First-principles data

1. decomposition of surface-bound CH$_3$CH$_2$OH to surface-bound CH$_2$CH$_2$OH and H on Ru(0001) with 9.8 coadsorbed CO per nm², surface cell area 1.02 nm²: RPBE//rev-vdW-DF2 (remark: the reactant is unbound in this method, so this means little) activation barrier from the adsorbed reactant 1.69 eV
2. the reaction Ru(CO)5* → Ru(CO)4* + CO* on Al-terminated RuAl(100) precovered with 6.2 CH3 per nm², 1.61 nm² cell: optB88-vdW//rev-vdW-DF2 (remark: the same calculation in rev-vdW-DF2 missed its lab check on clean surfaces' barriers) activation barrier from the adsorbed reactant 1.04 eV, energy of the transition state relative to the gas-phase reactant 0.20 eV, energy of the transition state less that on the clean surface, both relative to the gas 2.23 eV
3. splitting of CHCHCHCCH* into CHCHCH* and CHC* on the NiAl(100) surface with aluminum as the outermost layer: rev-vdW-DF2 (remark: this method missed its lab check) activation barrier from the adsorbed reactant 1.44 eV
4. reaction NiO(iPr-dad)* → NiO* + iPr-dad* on Ni(111), iPr-dad: 1,4-diisopropyl-1,4-diazabutadiene: r2SCAN+rVV10//rev-vdW-DF2 (remark: the same calculation in rev-vdW-DF2 missed its lab check; its magnetic state may differ from rev-vdW-DF2's) activation barrier from the adsorbed reactant 0.98 eV
5. reaction ZrCp2* → Zr(cyclo[CCHCHCHCH])(Cp)* + H* on Al-terminated D023-ZrAl3(110): rev-vdW-DF2 (remark: this method missed its lab check) activation barrier from the adsorbed reactant 0.91 eV
6. reaction MoH2Cp2* → MoH2(cyclo[CCHCHCHCH])(Cp)* + H* on Mo(110): rev-vdW-DF2 (remark: this method missed its lab check; an adsorbate's ring lies on the surface, and has nearly left its metal; it probably has a faster way to split) activation barrier from the adsorbed reactant 0.95 eV
7. dissociation of SiH$_3$CH$_3$* into SiH$_2$CH$_3$* and H* on the Si-terminated (112) surface of tetragonal WSi$_2$ precovered with 14.5 Si/nm², surface cell area 1.24 nm²: optB88-vdW//rev-vdW-DF2 (remark: the same calculation in rev-vdW-DF2 missed its lab check on clean surfaces' barriers; the surface itself rearranges; the layer rearranges into a lower form than its reference; an adsorbed state may be short-lived; the search may have missed a lower arrangement of the layer) activation barrier from the adsorbed reactant 0.40 eV
8. Co/Si-terminated CoSi$_2$(110): SiIOC(CH$_3$)(CHC(CH$_3$)(O))* -> acac* + SiI*, acac: acetylacetonate: r2SCAN+rVV10//rev-vdW-DF2 (remark: the same calculation in rev-vdW-DF2 missed its lab check; the saddle has no imaginary mode on a rigid slab; the surface itself rearranges; the barrier may be too low, as DFT didn't follow the whole path) activation barrier from the adsorbed reactant 0.53 eV
9. reaction Ti(CH3)2Cp2* → Ti(CH2)(CH3)Cp2* + H* on Si-terminated C54-TiSi2(111) precovered with 3.9 N(CH3)2 per nm², surface cell area 1.82 nm²: optB88-vdW//rev-vdW-DF2 (remark: the same calculation in rev-vdW-DF2 missed its lab check on clean surfaces' barriers; the barrier may be too high, as the path starts above the reactants' lowest state; the layer rearranges into a higher form than its reference, and a lower one may exist; the search may have missed a lower arrangement of the layer; only an estimate, as no saddle converged) activation barrier from the adsorbed reactant 2.19 eV, energy of the transition state relative to the gas-phase reactant 1.42 eV, energy of the transition state less that on the clean surface, both relative to the gas 1.60 eV
10. reaction Rh(PF3)* → Rh* + PF3* on Al/Rh-terminated RhAl(110) precovered with 11.9 Al per nm², surface cell area 1.01 nm²: optB88-vdW//rev-vdW-DF2 (remark: the same calculation in rev-vdW-DF2 missed its lab check on clean surfaces' barriers) activation barrier from the adsorbed reactant 0.63 eV, reverse activation barrier from the separately adsorbed products 0.19 eV, energy of the transition state less that on the clean surface, both relative to the gas -2.43 eV
11. the reaction (CH3)3CNH2* → CH3C(CH2)(CH3)NH2* + H* on Rh(111) precovered with 1.9 acac per nm², 1.57 nm² cell, acac: acetylacetonate: optB88-vdW//rev-vdW-DF2 (remark: the same calculation in rev-vdW-DF2 missed its lab check on clean surfaces' barriers) activation barrier from the adsorbed reactant 0.77 eV
12. reaction Ni(CH2CHCH2)(Cp)* → Ni(cyclo[CCHCHCHCH])(CH2CHCH2)* + H* on Ni-terminated δ-Ni2Si(100) (axes b < a < c) precovered with 5.7 CH3 per nm², surface cell area 1.05 nm²: optB88-vdW//rev-vdW-DF2 (remark: the same calculation in rev-vdW-DF2 missed its lab check on clean surfaces' barriers; the layer rearranges into a higher form than its reference, and a lower one may exist; the barrier may be too low, as DFT didn't follow the whole path) activation barrier from the adsorbed reactant 0.56 eV